First-principles data

| crystal | space group | case | functional | remark | result |
|---|---|---|---|---|---|
| Bi2SSe2 | R3m | sheet, 3 layers | TASK | doubtful | ionization potential 6.57 eV |
| magnesium cadmium mercury selenide (Mg2CdHgSe4) | P3m1 | indium replacing cadmium, 1 of 4 replaced | GGA-PBEsol | - | substitutional energy 0.69 eV |
| intermetallic HfIn2 | P4/mmm | - | LDA | - | DOS near EF (about ±0.4 eV) 0.703 states/eV per atom |
| Ba4Au3Al | Pmm2 | - | GGA-PBEsol | - | DOS near EF (about ±0.4 eV) 0.767 states/eV per atom |
| magnesium aluminum selenide (MgAl2Se4) | I-42m | tellurium replacing selenium, 1 of 20 replaced | PET-OMat-S (machine-learned potential) | - | substitutional energy 0.81 eV |
| ordered PuSb0.5P0.5 | P4/mmm | - | HSE | - | DOS near EF (about ±0.4 eV) 0.562 states/eV per atom; spin polarisation near the Fermi level 91.75 %; maximum local spin moment 4.814 μB |
| cobalt palladium nickel boride (CoPdNi4B2) | Pm | - | GGA-PBEsol | - | DOS near EF (about ±0.4 eV) 0.904 states/eV per atom; spin polarisation near the Fermi level -26.61 %; maximum local spin moment 1.079 μB |
| intermetallic In4Bi(001) surface | C2/m | 5.5 Å thick film | GGA-PBEsol | - | ⟨dNN⟩ 3.107 Å; film thickness (nucleus to nucleus) 3.846 Å; minimum interatomic distance 3.065 Å |
| CoPt2 | I41/amd | (001) surface, 22.9 Å film | HSE | - | net magnetization 0.93 μ_B/atom |
| BaYPt2 | P4/mmm | (110) surface, 5.0 Å film | HSE12 | doubtful: it includes the strain energy of another functional's geometry | surface energy γ 0.66 J m⁻² |
| S7SeVW3 | Pm | neutral sulfur vacancy (site 3 of 7), 24 atoms per supercell | vdW-DF-cx | - | DOS near EF (about ±0.4 eV) 0.289 states/eV per atom; net spin magnetization integrated over the cell 0.003 μB; maximum local spin moment 0.002 μB |
| intermetallic TiPt8 | I4/mmm | lithium replacing platinum (next to 11 Pt and 1 Ti), 6.25% Li doping | GGA-PBEsol | - | DOS near EF (about ±0.4 eV) 0.731 states/eV per atom |
| intermetallic Ta6NbCo6(10-11) surface | R-3m | 12.6 Å thick film | GGA-PBEsol | - | DOS near EF (about ±0.2 eV) 1.209 states/eV per atom |
| chromium platinum phosphide (CrPt5P) | P4/mmm | neutral chromium-on-platinum antisite defect (12-fold site), 28-atom simulation cell, with respect to the elemental phases | N12 | doubtful: it includes the strain energy of another functional's geometry | formation energy 0.39 eV |
| aluminum oxide (Al2O3) | Pbcn | cobalt replacing aluminum, 1 of 16 replaced | r²SCAN | - | substitutional energy 5.03 eV |
| indium nickel oxide (InNiO3) | Pnma | (001) facet, 7.6 Å thick film | LDA | doubtful | WF 6.05 eV |
| intermetallic BaRh2In(11-20) surface | R-3m | 4.6 Å thick film | r²SCAN | - | ⟨dNN⟩ 2.662 Å; film thickness (nucleus to nucleus) 2.859 Å; minimum interatomic distance 2.485 Å |
| Cl2CuFRb(100) surface | I4/mcm | 14.6 Å thick film | HSE | doubtful: it includes the strain energy of another functional's geometry | surface energy γ 0.16 J m⁻² |
| rubidium manganese mercury chloride (Rb2MnHgCl6) | Fm-3m | (100) facet, 10.8 Å thick film | HISS | not the ground state | ionization potential 7.13 eV |
| Fe6In2B | P-62m | - | HSE | - | cell volume per atom 14.0 Å3/atom |
| beryllium cadmium mercury telluride (BeCd2HgTe4) | I-42m | - | r²SCAN | - | formation energy -0.43 eV/atom |
| silver cadmium aluminum sulfide (AgCd2AlS4) | I-42m | - | r²SCAN | - | lattice parameter a 5.818 Å; length of lattice vector c 11.00 Å |
| intermetallic MgAgSn(110) surface | F-43m | 9.1 Å thick film | r²SCAN | - | computed energy gap 0.00 eV |
| NbSn2S6 | - | neutral Nb vacancy in a sheet, 36-atom cell, from the pure elements | GGA-PBEsol | - | formation energy 7.28 eV |